With r²SCAN+rVV10, we obtain for the reaction [C5H13O2Si]* + Ru(tmm)(CO)3 → [C5H13O2Si]Ru(tmm)(CO)2* + CO (Ru(tmm)(CO)3 = tricarbonyl(trimethylenemethane)ruthenium) at a full inhibitor layer of trimethoxy(propyl)silane (bound by Si(nPr)(OMe)3 + H* → SiC5H13O2* + CH4O; 2.8 per nm²) on amorphous SiO2 with 4.1 OH per nm² (1.45 nm² cell) (remark: not checked against measurements; an unconfirmed saddle; one patch of a glass that a learned potential made; the slab has a lower form) a TS energy relative to separated reactants of 1.28 eV and an activation energy from the adsorbed state of 1.73 eV.
With ωB97M-V//ωB97X-D3(BJ), we obtain for the gas-phase ion-pair formation e⁻ + InMe(SMe) → InMe⁺ + SMe⁻ + e⁻ (remark: not checked against measurements) a thermodynamic threshold (T = 0 K) of 7.16 eV.